DFT results

| compound | space group | functional | remark | result |
|---|---|---|---|---|
| InGaV2O6 | C2/m | HSE06 | - | largest atomic moment 1.51 μB; magnetisation 0.00 T |
| monoclinic ZrCrCoO₅ | #14 | r2SCAN+U | - | largest atomic moment 2.51 μB; magnetisation 0.00 T; lead of parallel spins over the best other order -7 meV per magnetic atom |
| gillespite II (FeBaSi₄O₁₀) | - | r2SCAN+U | the magnetic order is undecided | largest atomic moment 3.39 μB; magnetisation 0.21 T; lead of parallel spins over the best other order 0.0 meV per magnetic atom |
| orthorhombic FeMnMgS₃ | #62 | r2SCAN+rVV10 | - | largest atomic moment 4.07 μB; magnetisation 0.00 T; lead of parallel spins over the best other order -94 meV per magnetic atom |
| tetragonal MnSe | #129 | r²SCAN | - | largest atomic moment 4.11 μB; magnetisation 0.00 T; lead of parallel spins over the best other order -352.5 meV per magnetic atom |
| monoclinic VSnO₃F | #14 | r2SCAN+rVV10 | - | largest atomic moment 1.46 μB; magnetisation 0.00 T; lead of parallel spins over the best other order -1 meV per magnetic atom |
| rhombohedral RhNi₃Mn₃Mg | #166 | r²SCAN | - | largest atomic moment 3.74 μB; magnetisation 1.57 T; size of the spin polarisation at Fermi level 89 %; lead of parallel spins over the best other order 87 meV per magnetic atom |
| monoclinic Cr₃KO₈ | #12 | r2SCAN+U | - | largest atomic moment 2.30 μB; magnetisation 0.00 T; lead of parallel spins over the best other order -6 meV per magnetic atom |
| orthorhombic InCuNiCo₂Ti₃ | #25 | r²SCAN | the magnetic order is undecided | largest atomic moment 1.45 μB; magnetisation 0.00 T; size of the spin polarisation at Fermi level 0.00 %; lead of parallel spins over the best other order -3 meV per magnetic atom |
| tetragonal GaIr₃Mn₄ | #119 | r²SCAN | - | largest atomic moment 3.69 μB; magnetisation 0.00 T; size of the spin polarisation at Fermi level 0.00 %; lead of parallel spins over the best other order -240 meV per magnetic atom |
| NaTiHg | P21/m | r²SCAN | - | largest atomic moment 1.05 μB; magnetisation 0.00 T; size of the spin polarisation at Fermi level 0.00 % |
| hexagonal CoCaO₂ | #186 | r2SCAN+U | - | largest atomic moment 2.41 μB; magnetisation 0.00 T; lead of parallel spins over the best other order -5 meV per magnetic atom |
| orthorhombic MnNa₄O₄ | #63 | r2SCAN+U | - | largest atomic moment 2.43 μB; magnetisation 0.29 T; lead of parallel spins over the best other order 3 meV per magnetic atom |
| FePdTe2 | Pc | r²SCAN | - | largest atomic moment 3.16 μB; magnetisation 0.00 T; size of the spin polarisation at Fermi level 0.00 %; lead of parallel spins over the best other order -102 meV per magnetic atom |
| monoclinic RuSi₂O₆ | #4 | r²SCAN | - | largest atomic moment 1.08 μB; magnetisation 0.00 T; size of the spin polarisation at Fermi level 0.00 % |
| orthorhombic RuVAs | #62 | PBEsol | - | largest atomic moment 1.03 μB; magnetisation 0.00 T; size of the spin polarisation at Fermi level 0.00 %; lead of parallel spins over the best other order -30 meV per magnetic atom |